Calculated properties

PBE predicts that monoclinic CdNiSi₂O₆ (C2/c) has a volume of 11.5 Å³/atom.

GLLB-SC predicts that α-SnSe (Pnma) (+1.2% biaxial strain in the (100) plane) has a hole mass (harmonic mean over directions) of 0.298 m_e. As measured, unstrained SnSe (orthorhombic, distorted NaCl, Pnma) has a hole mass of 0.15 m_e.

GW (G0W0 from PBEsol) predicts that 4H-carborundum (-2.4% uniaxial strain along [0001]) has a calculated smallest direct gap of 4.321 eV. Measurements on unstrained SiC (3C, F-43m) find a smallest direct gap of 6.0 eV (298 K).

PBEsol gives a sheet of HfSe2 (+2.4% uniaxial strain in its plane, at right angles to a shortest lattice vector) a lowest optical phonon at the zone centre (negative if imaginary) of 95.94 cm⁻¹.

PBEsol predicts that trigonal ordered Ga₀.₂₅Al₀.₇₅N (P3m1) (-0.5% biaxial strain in the (0001) plane) has a volume of 10.6 Å³/atom.

SevenNet-l3i5 (machine-learned potential) gives rhombohedral CdMnO₂ (R3̄m) (-2.4% biaxial strain in the (0001) plane) an energy relative to the unstrained cell of 8.086 meV/atom and a mean in-plane stress, positive in tension of -4.356 GPa.

PBEsol predicts that trigonal InGa₄AlAs₆ (P3m1) (-1.5% uniaxial strain along [0001]) has a calculated smallest direct gap of 0.266 eV.

PBE gives trigonal Sb₂AlP₃ (P3m1) a calculated band gap of 0.00 eV.

PBE predicts that YLuSi2O7 (C2) has a density of 4.955 g/cm³, a mean distance to the nearest neighbour of 1.758 Å, a lattice constant a of 6.873 Å, a lattice constant b of 8.996 Å, a lattice constant c of 4.790 Å and a β of the conventional cell of 102.1 °.

GLLB-SC predicts that tetragonal Ga₄Al₂P₃Sb₃ (P4̄m2) (-1.2% uniaxial strain along [110]) has a hole mass (harmonic mean over directions) of 0.147 m_e.

WC predicts that orthorhombic Ti₃TaSi₄ (Pmmm) has a calculated band gap of 0.00 eV.

RPBE gives hcp V (P63/mmc) a density of states within about 0.2 eV of the Fermi level of 1.863 states/eV per atom.